| formula | space group | system | theory | remark | surface energy per unit area [J m-2] |
|---|---|---|---|---|---|
| NO$_2$ | Pnma, orthorhombic | (010) surface | r²SCAN+rVV10 | perhaps lowered by a distortion | 0.19 |